DFT results

| Crystal | Symmetry | System | Theory | Result |
|---|---|---|---|---|
| KYF4 | R-3m | -3.6% uniaxial strain along [11-20], other dimensions held | DFT (PBEsol) | energy relative to the unstrained cell 8.501 meV/atom; uniaxial stress, positive in tension -4.328 GPa |
| rhombohedral GaIn2ScO6 | No. 146 | -1% equibiaxial strain in (0001) | MACE-MPA-0 (machine-learned potential) | energy relative to the unstrained cell 2.512 meV/atom; mean in-plane stress, positive in tension -3.343 GPa |